Simulation summary

Task: estimate the DFT (r2SCAN) result for 4H-Au (P63/mmc) (remark: doubtful).
Answer: mean Fermi velocity ⟨vF⟩ 13.27 10⁵ m/s